First-principles data

* La$_5$RhSb$_2$ (#62), 121Sb Mössbauer resonance: r²SCAN+rVV10 Sb isomer shift relative to InSb 1.44 mm/s, eQV_zz(Sb) 2.54 mm/s, main component V$_{zz}$ of the EFG tensor at Sb -5.80 ×10²¹ V/m², η of the EFG at Sb 0.24
* LaSb$_2$Y$_2$ (#127), 121Sb Mössbauer resonance: r²SCAN+rVV10 Sb isomer shift relative to InSb 1.34 mm/s, eQV_zz(Sb) 2.93 mm/s, main component V$_{zz}$ of the EFG tensor at Sb -6.68 ×10²¹ V/m², η of the EFG at Sb 0.84
* Sr4GeSb (C2/c), 121Sb Mössbauer spectrum: r²SCAN Sb isomer shift relative to InSb 1.07 mm/s, eQV_zz(Sb) -2.91 mm/s, main component V$_{zz}$ of the EFG tensor at Sb 6.65 ×10²¹ V/m², η of the EFG at Sb 0.88